Ag4CuLi (Amm2, no. 38) by PET-MAD-S 1.6 (machine-learned potential) (remark: doubtful: the cell and its end members may not have kept one structure) -> mixing enthalpy with respect to Amm2 Ag5Cu and Amm2 Li5Cu -59.01 meV/atom